First-principles data

We ran r²SCAN with spin-orbit coupling, self-consistent on Fe₃Ge (Immm) and found that its self-consistent r2SCAN magnetocrystalline anisotropy constant K is 0.54 MJ/m³ and its magnetocrystalline anisotropy energy per magnetic site in r2SCAN with self-consistent spin-orbit coupling is 0.056 meV. When GdFeO3-type YTiO₃ is calculated with r²SCANh, the E_g (r2SCANh) is 1.45 eV and the r²SCANh direct–fundamental gap difference is 0.08 eV. Experiment gives it a band gap of 1.0 eV (orthorhombic perovskite, Mott gap). We ran r2SCAN meta-GGA on Ca₂Al₂SiO₆(OH)₂ (I4̄2m) and found that its G is 50 GPa and its Young modulus is 129 GPa. We ran r2SCAN meta-GGA on the (214) facet of V₄MnFe₃ (P4/mmm) and found that its E_surf is 2.8 J m-2. We ran r2SCAN meta-GGA on Ni₃Mo₈N₁₂ (R3̄) and found that its calculated density is 8.11 g/cm³, its energy above the convex hull of competing phases is 1 meV atom⁻¹, its cohesive energy of the solid is 5.52 eV atom⁻¹ and its DOS at E_F is 0.16 per eV per atom. We ran r²SCAN+rVV10 on Ta₃₇Si₁₃ (Cmm2) (ISPIN = 1) and found that its calculated density is 14.24 g/cm³, its cohesive energy of the solid is 7.86 eV atom⁻¹ and its DOS at E_F is 0.58 per eV per atom. We ran DFT (PBEsol) on Sr₄CoPd₃As₄ (P6₃/mmc) and found that its incompressibility is 72 GPa. When Ta₂SiO₇ (P2/c) is calculated with r²SCAN+rVV10, the enthalpy of formation is -3.1 eV atom⁻¹.